Compound & Symmetry & Theory & Formation energy [eV/atom] \\
\hline
Ba2WO5 & C2/c & hybrid DFT (HSE06) & -2.65 \\
ordered Sn$_{0.25}$Ge$_{0.125}$Si$_{0.625}$ & Cmm2 & SCAN+rVV10 & 0.13 \\
Hf2 Mg1 N1 Sc1 & P4/mmm & MS-PBEl & -0.67 \\
Co1 N1 Zn3 & P4/mmm & SCAN+rVV10 & 0.28 \\